First-principles data

tetragonal Cs2O8IBr (I-4m2)
functional: DD-r²SCANH
calculated smallest direct gap: 7.193 eV